compound & space group & method & result \\
\hline
Ti4NbZn & C2/m & r2SCAN & Ti 3d projected DOS at the Fermi level (states/eV per Ti atom) 1.07; Nb 4d projected DOS at the Fermi level (states/eV per Nb atom) 0.61; Zn 3d projected DOS at the Fermi level (states/eV per Zn atom) 0.018 \\
Zr3Fe4Ge2 & P-62m & r2SCAN & Zr 4d projected DOS at the Fermi level (states/eV per Zr atom) 0.71; Fe 3d projected DOS at the Fermi level (states/eV per Fe atom) 0.84; Ge 4s projected DOS at the Fermi level (states/eV per Ge atom) 0.010; Ge 4p projected DOS at the Fermi level (states/eV per Ge atom) 0.14 \\
Sr2ZnBi2 & Ibam & r2SCAN+rVV10 & Sr 4d projected DOS at the Fermi level (states/eV per Sr atom) 0.017; Zn 3d projected DOS at the Fermi level (states/eV per Zn atom) 0.001; Bi 6s projected DOS at the Fermi level (states/eV per Bi atom) 0.00; Bi 6p projected DOS at the Fermi level (states/eV per Bi atom) 0.043 \\
ZrTi2Co & Cmcm & r2SCAN & Zr 4d projected DOS at the Fermi level (states/eV per Zr atom) 0.95; Ti 3d projected DOS at the Fermi level (states/eV per Ti atom) 0.79; Co 3d projected DOS at the Fermi level (states/eV per Co atom) 0.46 \\
LaMnSb2 & P4/nmm & r2SCAN+rVV10 & La 5d projected DOS at the Fermi level (states/eV per La atom) 0.21; La 4f projected DOS at the Fermi level (states/eV per La atom) 0.061; Mn 3d projected DOS at the Fermi level (states/eV per Mn atom) 0.24; Sb 5s projected DOS at the Fermi level (states/eV per Sb atom) 0.020; Sb 5p projected DOS at the Fermi level (states/eV per Sb atom) 0.17 \\
SrPdAs & P63/mmc & r2SCAN & Sr 4d projected DOS at the Fermi level (states/eV per Sr atom) 0.30; Pd 4d projected DOS at the Fermi level (states/eV per Pd atom) 0.59; As 4s projected DOS at the Fermi level (states/eV per As atom) 0.021; As 4p projected DOS at the Fermi level (states/eV per As atom) 0.85 \\
TaBS & P-3m1 & r2SCAN+rVV10 & Ta 5d projected DOS at the Fermi level (states/eV per Ta atom) 0.33; B 2p projected DOS at the Fermi level (states/eV per B atom) 0.043; S 3p projected DOS at the Fermi level (states/eV per S atom) 0.076 \\
Ca4Au3In & Pmmm & r2SCAN & Ca 3d projected DOS at the Fermi level (states/eV per Ca atom) 0.38; Au 5d projected DOS at the Fermi level (states/eV per Au atom) 0.039; In 5s projected DOS at the Fermi level (states/eV per In atom) 0.038; In 5p projected DOS at the Fermi level (states/eV per In atom) 0.62 \\
Y2MgCoC & P4/mmm & r2SCAN & Y 4d projected DOS at the Fermi level (states/eV per Y atom) 0.75; Co 3d projected DOS at the Fermi level (states/eV per Co atom) 0.48; C 2p projected DOS at the Fermi level (states/eV per C atom) 0.16 \\
Lu5Pt3 & P63/mcm & r2SCAN & Lu 5d projected DOS at the Fermi level (states/eV per Lu atom) 0.87; Lu 4f projected DOS at the Fermi level (states/eV per Lu atom) 0.003; Pt 5d projected DOS at the Fermi level (states/eV per Pt atom) 0.14 \\
ZrAuZn & P-6m2 & r2SCAN & Zr 4d projected DOS at the Fermi level (states/eV per Zr atom) 1.01; Au 5d projected DOS at the Fermi level (states/eV per Au atom) 0.091; Zn 3d projected DOS at the Fermi level (states/eV per Zn atom) 0.011 \\
WO2 & P42/mnm & r2SCAN+U & W 5d projected DOS at the Fermi level (states/eV per W atom) 0.11; O 2p projected DOS at the Fermi level (states/eV per O atom) 0.019 \\
YTi2Pt2In3 & Amm2 & r2SCAN & Y 4d projected DOS at the Fermi level (states/eV per Y atom) 0.29; Ti 3d projected DOS at the Fermi level (states/eV per Ti atom) 0.82; Pt 5d projected DOS at the Fermi level (states/eV per Pt atom) 0.18; In 5s projected DOS at the Fermi level (states/eV per In atom) 0.031; In 5p projected DOS at the Fermi level (states/eV per In atom) 0.15 \\
LaMn2C2 & Fddd & r2SCAN & La 5d projected DOS at the Fermi level (states/eV per La atom) 0.49; La 4f projected DOS at the Fermi level (states/eV per La atom) 0.077; Mn 3d projected DOS at the Fermi level (states/eV per Mn atom) 0.79; C 2p projected DOS at the Fermi level (states/eV per C atom) 0.15 \\
LaSnSb2 & C2221 & r2SCAN+rVV10 & La 5d projected DOS at the Fermi level (states/eV per La atom) 0.43; La 4f projected DOS at the Fermi level (states/eV per La atom) 0.12; Sn 5s projected DOS at the Fermi level (states/eV per Sn atom) 0.21; Sn 5p projected DOS at the Fermi level (states/eV per Sn atom) 0.49; Sb 5s projected DOS at the Fermi level (states/eV per Sb atom) 0.027; Sb 5p projected DOS at the Fermi level (states/eV per Sb atom) 0.37 \\
La5Mg4Sn & P4/mmm & r2SCAN & La 5d projected DOS at the Fermi level (states/eV per La atom) 1.18; La 4f projected DOS at the Fermi level (states/eV per La atom) 0.11; Sn 5s projected DOS at the Fermi level (states/eV per Sn atom) 0.046; Sn 5p projected DOS at the Fermi level (states/eV per Sn atom) 0.70 \\